compound & case & theory & remark & result \\
\hline
Si(OSiH$_{3}$)(OH)$_{2}$–CH$_{3}$ + HF (aqueous Si–C cleavage, low-k organosilicate cluster model) & extra explicit waters: 3, etchant: 1 M, mechanism: associative & PBE0-D3(BJ)/SMD//B3LYP-D4 & this method missed its lab check & ΔG‡(25 °C, largest rise from reactants or any earlier minimum) 161.4 kJ/mol; log10 of the Eyring rate constant per bond (s⁻¹) at 25 °C and 1 M etchant -15.5 \\
aqueous etch step in which F⁻ breaks the Si-O bond of Si(OH)$_{2}$F-OH & associative alternative to the lowest reaction path identified, at 1 M etchant with 3 more explicit waters & r2SCAN-D4/SMD//B3LYP-D4 & this method missed its lab check & ΔG‡(25 °C, largest rise from reactants or any earlier minimum) 68.0 kJ/mol \\
aqueous cleavage of the Si-H bond of Si(NH2)3-H (a cluster model of hydrogen-rich nitride or polysilazane) by OH⁻ & associative alternative to the lowest reaction path identified, at 1 M etchant with 3 more explicit waters & ωB97M-V/C-PCM//B3LYP-D4 & this method missed its lab check & ΔG‡(25 °C, largest rise from reactants or any earlier minimum) 66.2 kJ/mol \\
Si(OSiH$_{3}$)$_{3}$–CH$_{3}$ + H$_{3}$PO$_{4}$ (aqueous Si–C cleavage, low-k organosilicate cluster model) & associative alternative to the lowest reaction path identified, at 1 M etchant with 3 more explicit waters & LC-ωPBE-D3(BJ)/SMD//B3LYP-D4 & this method missed its lab check & ΔG‡(25 °C, largest rise from reactants or any earlier minimum) 192.6 kJ/mol \\
the aqueous oxidation of the Si-H bond of Si(OSiH3)2(SiH3)-H (a cluster model of silicon's native oxide) by peracetic acid & 3 further explicit waters, etchant at 1 mol/L, multistep oxidation & ωB97M-V/C-PCM//B3LYP-D4 & this method missed its lab check & ΔG‡(25 °C, largest rise from reactants or any earlier minimum) 114.3 kJ/mol; log10 of the Eyring rate constant per bond (s⁻¹) at 25 °C and 1 M etchant -7.2 \\
the aqueous cleavage of the Si-N bond of SiF3-N(SiH3)2 (a cluster model of silicon nitride) by HCl & 3 further explicit waters, etchant at 1 mol/L, its parts already together, an alternative to the lowest path found, associative path & DLPNO-CCSD(T)/CBS//B3LYP-D4 plus ωB97M-V/SMD solvation & this method missed its lab check; ωB97M-V's Si-N barriers are far below those from measured etch rates & ΔG‡(25 °C, largest rise from reactants or any earlier minimum) 60.5 kJ/mol \\
aqueous cleavage of the Si-O bond of Si(OH)3-OAl(OH)3⁻ (a cluster model of a silicate of Al) by HF2⁻ & extra explicit waters: 3, etchant: 1 M, mechanism: associative & LC-ωPBE-D3(BJ)/SMD//B3LYP-D4 & this method missed its lab check; continuum solvation is poor at so high a charge; the metal has fewer neighbors than in many solids, so may react far more easily than its film; the metal may hold too few waters; forms with a further bridge, which can be much lower, were left out & ΔG‡(25 °C, largest rise from reactants or any earlier minimum) 61.3 kJ/mol; log10 of the Eyring rate constant per bond (s⁻¹) at 25 °C and 1 M etchant 2.1 \\
HF$_{2}$⁻-mediated Si–O bond breaking with NH$_{4}$⁺ participation in the SiO$_{2}$ model compound SiF$_{3}$-OSiH$_{3}$ in water & associative route in 1 M pre-associated etchant with 3 extra explicit solvent waters & ωB97M-V/C-PCM//B3LYP-D4 & this method missed its lab check & ΔG‡(25 °C, largest rise from reactants or any earlier minimum) 29.3 kJ/mol; common logarithm of the transition-state theory (TST) rate per bond per second with 1 molar pre-associated etchant at 25 °C 7.7 \\
the aqueous cleavage of the B-N bond of B(OH)2-NHSiH3 (a cluster model of SiBN) by water (helped by H3PO4) & 3 further explicit waters, etchant at 1 mol/L, associative path & r2SCAN-D4/SMD//B3LYP-D4 & this method missed its lab check & ΔG‡(25 °C, largest rise from reactants or any earlier minimum) 58.4 kJ/mol; log10 of the Eyring rate constant per bond (s⁻¹) at 25 °C and 1 M etchant 2.6 \\
aqueous cleavage of the Si-O bond of SiH-O at a corner of the cage Si4O6, whose other corners bear H (a cluster model of hydrogen silsesquioxane) by water (helped by H3PO4) & associative alternative to the lowest reaction path identified, at 1 M etchant with 3 more explicit waters & ωB97M-V/C-PCM//B3LYP-D4 & this method missed its lab check & ΔG‡(25 °C, largest rise from reactants or any earlier minimum) 65.3 kJ/mol \\
aqueous cleavage of the Si-O bond of Si(OH)3-OCH3 (a cluster model of deposited SiO2) by OH⁻ & extra explicit waters: 3, etchant: 1 M, mechanism: associative & ωB97M-V/SMD//B3LYP-D4 & this method missed its lab check & ΔG‡(25 °C, largest rise from reactants or any earlier minimum) 47.6 kJ/mol; log10 of the Eyring rate constant per bond (s⁻¹) at 25 °C and 1 M etchant 4.5; dilute-limit log k at 25 °C (k = second-order Eyring rate constant per bond in M⁻¹ s⁻¹) 6.3 \\
aqueous WO$_{2}$(OH)-OWO$_{2}$OH + OH⁻ reaction (W–O cleavage, WO$_{3}$ cluster model) & microsolvated by 6 additional H2O, c(etchant) = 1 mol/L, bond hydrolysis & r2SCAN-D4/SMD//B3LYP-D4 & this method missed its lab check; the metal has fewer neighbors than in many solids, so may react far more easily than its film; the metal may hold too few waters; ωB97M-V's barriers on metals are below measured ones; forms with a further bridge, which can be much lower, were left out & ΔG‡(25 °C, largest rise from reactants or any earlier minimum) 15.5 kJ/mol; log10 of the Eyring rate constant per bond (s⁻¹) at 25 °C and 1 M etchant 10.1 \\